Calculated properties

Formula, Symmetry, Case, Functional, Remark, Result
"H_i at the asymmetric 70° GB (10 -6 -4 1)/(8 -6 -2 -9), hcp Ru", -, "site ranked 58 of 112 by stability with a machine-learned interatomic potential (1 = most stable), 0.99 solute atoms/nm²", LAK + Landauer transport, the same calculation in r2SCAN missed its lab check on pure metals' clean boundaries; it moved off that site as it relaxed, added area-specific resistance vs. the undoped boundary 0.008 fΩ m²; specific resistance 0.773 fΩ m²; average reflection probability R for electrons incident from the (10 -6 -4 1) grain 52.1 %; average reflection probability R for electrons incident from the (8 -6 -2 -9) grain 57.9 %; G/A (Landauer) 0.7111 ×10¹⁵ S/m²
RuAl intermetallic, Pm-3m, Hf-on-Ru substitution, DFT-r2SCAN, not checked against measurements; may not be converged with the cell's size, "defect formation energy relative to the lowest-energy Hf site at the Ru-rich limit where a native defect becomes spontaneous 2.47 eV; defect formation energy relative to the lowest-energy Hf site at the Al-rich limit where a native defect becomes spontaneous 0.57 eV; formation energy relative to the most stable Hf site, at the midpoint of the chemical potential range 1.52 eV"